Calculated properties

| Compound | Space group | System | Theory | Remark | Result |
|---|---|---|---|---|---|
| bixbyite In2O3 | Ia-3 | Zn on In's site next to Zr on In's site, charge +1, spin 1/2, on the In site with 6 O at a mean 2.19 Å and the In site with 6 O at a mean 2.19 Å, about C1 symmetry, nucleus: O with 4 In at 2.15 to 2.27 Å, 2.66 Å from the atom with the most spin | HSE | - | isotropic ¹⁷O hyperfine coupling a -12.5 MHz; axial ¹⁷O hyperfine coupling b (A∥ = a + 2b) -14.5 MHz; quadrupole coupling eQVzz/h of ¹⁷O -1.19 MHz; field-gradient asymmetry η 0.51; net spin on the atom (in its Voronoi cell) 0.081 electrons; net s spin on the atom (in its PAW sphere) 0.002 electrons |
| ferroelectric orthorhombic hafnium oxide | - | Zr-Sc pair (ZrHf–ScHf), charge 0, spin 1/2, about C1 symmetry, nucleus: O with 3 Hf at 2.04 to 2.16 Å, 2.74 Å from the atom with the most spin | DD-PBE0 on HSE06 geometries | the electron may be partly the host's own | isotropic ¹⁷O hyperfine coupling a -4.95 MHz; axial ¹⁷O hyperfine coupling b (A∥ = a + 2b) -5.02 MHz; quadrupole coupling eQVzz/h of ¹⁷O 2.33 MHz; net spin on the atom (in its Voronoi cell) 0.027 electrons |
| α-Al2O3 | R-3c | Ca on Al's site next to a vacancy of O, charge 0, spin 1/2, about C1 symmetry, nucleus: O with 4 Al at 1.87 to 1.98 Å, 3.28 Å from the atom with the most spin | PBEsol on HSE06 geometries | - | isotropic ¹⁷O hyperfine coupling a -36.9 MHz; axial ¹⁷O hyperfine coupling b (A∥ = a + 2b) -6.24 MHz; quadrupole coupling eQVzz/h of ¹⁷O 2.10 MHz; net spin on the atom (in its Voronoi cell) 0.056 electrons |
| monoclinic ZrO2 | P21/c | Se on O's site, charge -1, spin 1/2, on the O site with 3 Zr at a mean 2.09 Å, about C1 symmetry, nucleus: O with 4 Zr at 2.14 to 2.28 Å, 2.14 Å from the atom with the most spin | DD-PBE0 on HSE06 geometries | - | isotropic ¹⁷O hyperfine coupling a 1.71 MHz; axial ¹⁷O hyperfine coupling b (A∥ = a + 2b) -6.03 MHz; quadrupole coupling eQVzz/h of ¹⁷O -0.42 MHz; net spin on the atom (in its Voronoi cell) 0.067 electrons |
| hexagonal germanium dioxide | - | vacancy-Hf pair (VGe–HfGe), charge -1, spin 1/2, about C1 symmetry, nucleus: O with 1 Ge at 1.70 Å and 1 Hf at 2.10 Å, part of the defect, 2.51 Å from the atom with the most spin | PBEsol on HSE06 geometries | - | isotropic ¹⁷O hyperfine coupling a -10.0 MHz; axial ¹⁷O hyperfine coupling b (A∥ = a + 2b) -7.36 MHz; quadrupole coupling eQVzz/h of ¹⁷O -6.52 MHz; net spin on the atom (in its Voronoi cell) 0.049 electrons |
| beta-gallium oxide | C2/m, no. 12 | vacancy-Hf pair (VGa–HfGa), charge 0, spin 1, on the Ga site with 4 O at a mean 1.84 Å and the Ga site with 4 O at a mean 1.84 Å, about C2h symmetry, nucleus: O with 4 Ga at 1.88 to 2.10 Å, 2.77 Å from the atom with the most spin, mean of 4 alike | HSE | - | isotropic ¹⁷O hyperfine coupling a -1.78 MHz; axial ¹⁷O hyperfine coupling b (A∥ = a + 2b) -2.17 MHz; quadrupole coupling eQVzz/h of ¹⁷O -2.30 MHz; field-gradient asymmetry η 0.40; net spin on the atom (in its Voronoi cell) 0.022 electrons; net s spin on the atom (in its PAW sphere) 0.001 electrons |
| zinc oxide | - | vacancy-Ag pair (VO–AgZn), charge +2, spin 1/2, about Cs symmetry, nucleus: O with 4 Zn at 1.90 to 2.08 Å, 3.02 Å from the atom with the most spin | PBEsol on HSE06 geometries | - | isotropic ¹⁷O hyperfine coupling a -14.3 MHz; axial ¹⁷O hyperfine coupling b (A∥ = a + 2b) -2.04 MHz; quadrupole coupling eQVzz/h of ¹⁷O -0.91 MHz; net spin on the atom (in its Voronoi cell) 0.015 electrons |
| rutile titanium dioxide | - | substitutional Co on the Ti site (CoTi), charge 0, spin 1/2, about C1 symmetry, nucleus: O with 1 Co at 1.85 Å and 2 Ti at 1.96 to 2.06 Å, 1.85 Å from the atom with the most spin | r2SCAN on HSE06 geometries | a lower, rearranged state exists; in a test radical the isotropic part was over 25% off the all-electron value | isotropic ¹⁷O hyperfine coupling a -7.04 MHz; axial ¹⁷O hyperfine coupling b (A∥ = a + 2b) -16.0 MHz |